KEr2CuS4 (space group Cmcm, No. 63) by r2SCAN => dNN(Cu–S) 2.32 Å, dNN(Er–S) 2.68 Å, dNN(K–S) 3.08 Å